Calculated properties

dirubidium tungstate (#12), Rb-site Sr, on the 4i (0.34, 0, 0.26) site; HSE06 hybrid DFT; Ec − ε(0/-1): 0.01 eV
black P (Cmce), S on P's site; HSE06 hybrid DFT; Ec − ε(+1/0): 0.49 eV; Ec − ε(0/-1): 0.14 eV
orthorhombic tungstia (#60), Cu interstitial; r²SCAN with HSE06 band edges (remark: further charges may be stable); Ec − ε(+2/+1): 0.48 eV
Ca3N2 (R-3c), Co on Ca's site; r²SCAN with HSE06 band edges; Ec − ε(0/-1): 0.16 eV
Lu6WO12 (R-3), Cl on O's site, site 18f at 0.03 0.18 0.89; r²SCAN with HSE06 band edges (remark: further charges may be stable); Ec − ε(+1/0): 0.69 eV
Y3AlO6 (#36), Y interstitial; DD-RSH-CAM; Ec − ε(0/-1): 0.90 eV
Sr2GaNbO6 (#87), Sr-site Pr; r²SCAN with HSE06 band edges (remark: further charges may be stable; 4f levels left out); Ec − ε(+1/0): 0.64 eV
Ba4Nb2O9 (P63/m), Mo on Nb's site; HSE06 hybrid DFT; Ec − ε(0/-1): 1.14 eV
rhombohedral BaTiO3 (R3m), interstitial Cu; r²SCAN with HSE06 band edges (remark: further charges may be stable); Ec − ε(+2/+1): 1.33 eV
indium orthoniobate (#12), O-site Cl, on the 4i (0.13, 0, 0.99) site; r²SCAN with HSE06 band edges (remark: further charges may be stable); Ec − ε(+1/0): 1.06 eV
Cs(NH3)NH2 (#62), H interstitial; r²SCAN with HSE06 band edges; Ec − ε(+1/-1): 0.88 eV
yttrium cyanamide (#167), Y-site Hf; r²SCAN with HSE06 band edges; Ec − ε(-1/-3): 0.20 eV
double perovskite barium magnesium tungstate (#225), missing O atom; r²SCAN with HSE06 band edges (remark: further charges may be stable); Ec − ε(+1/0): 0.49 eV
β-silver vanadium trioxide (#8), Ag-site Tm, position 2a, x/a = 0.3, y/b = 0, z/c = 0.91; r²SCAN with HSE06 band edges (remark: further charges may be stable; 4f levels left out); Ec − ε(+2/+1): 0.79 eV; Ec − ε(+1/0): 0.64 eV
TbTaO4 (C2/c), O vacancy, site 8f at 0.24 0.47 0.21; DD-RSH-CAM (remark: 4f levels left out); Ec − ε(-1/-2): 0.62 eV
Bi3SbTe6 (#166), Te-site F, position 3a, x/a = 0, y/b = 0, z/c = 0; HSE06 hybrid DFT (remark: further charges may be stable); Ec − ε(+1/-1): 0.06 eV
BaAg2O2 (#141), Ba-on-Ag antisite defect; r²SCAN with HSE06 band edges; Ec − ε(+1/-1): 0.31 eV
Y2MoO3(SeO3)3 (P-1), Mo on Y's site, site 2i at 0.2 0.18 0.17; r²SCAN with HSE06 band edges; Ec − ε(-1/-2): 0.20 eV
Bi2O2(SO4) (#15), Bi interstitial; HSE06 hybrid DFT; Ec − ε(+1/-1): 1.02 eV
orthorhombic yttrium tungstate, O-site F, Wyckoff position 8d at (0.24, 0.18, 0.48); r²SCAN with HSE06 band edges; Ec − ε(0/-1): 0.79 eV
K2LiGaF6 (#225), Li-site Ni; r²SCAN with HSE06 band edges (remark: further charges may be stable); Ec − ε(0/-1): 0.23 eV
B-type scandium sesquioxide (#12), Sc interstitial; r²SCAN with HSE06 band edges; Ec − ε(+1/0): 0.03 eV
Bi4V2O11 (#2), vanadium interstitial; r²SCAN with HSE06 band edges (remark: further charges may be stable); Ec − ε(+5/+4): 1.01 eV; ε(+4/+3) − Ev: 2.32 eV; Ec − ε(+4/+3): 0.99 eV; ε(+3/+1) − Ev: 2.35 eV; Ec − ε(+3/+1): 0.95 eV
CaSc2TiO6 (#146), Sc-site Zr, position 3a, x/a = 0, y/b = 0, z/c = 0.22; DD-RSH-CAM (remark: further charges may be stable); Ec − ε(+1/0): 1.92 eV